{"formula": "rhombohedral CaNiO₃", "sg": "R-3, #148", "xc": "r²SCAN+U", "bulk modulus B [GPa]": 152}
{"formula": "orthorhombic NBT", "sg": "Pmc2₁, #26", "xc": "DFT-r2SCAN", "net magnetization [μ_B/atom]": 0.0}
{"formula": "orthorhombic TcB₃O₈", "sg": "P2₁2₁2₁, #19", "xc": "r²SCANh", "enthalpy of formation [eV per atom]": -2.1}
{"formula": "trigonal NiB₃₆N₃₆", "sg": "P3m1, #156", "xc": "r²SCAN+rVV10", "net magnetization [μ_B/atom]": 0.0}
{"formula": "monoclinic Cr₂₂ReO₆₈(PO₄)", "sg": "Pm, #6", "xc": "r²SCAN+rVV10", "atomic volume [Å³/atom]": 14}
{"formula": "Ta2Nb2C3Sb2", "sg": "P-3m1", "xc": "DFT-r2SCAN", "net magnetization [μ_B/atom]": 0.0}
{"formula": "tetragonal YCuO₃", "sg": "P-4m2, #115", "xc": "r²SCAN+U", "enthalpy of formation [eV per atom]": -2.2}
{"formula": "tetragonal Ta₈Nb₈InSe₆S", "sg": "P4mm, #99", "case": "(0 0 1) surface, slab: large", "xc": "RPBE", "remark": "relaxed again to a c axis 29% longer than its try's", "ΔE_H (RPBE) [eV]": 0.21}